monoclinic AlRbS₂ (space group C2) / WC (remark: doubtful: it includes the strain energy of another functional's geometry) / formation enthalpy -1.36 eV/atom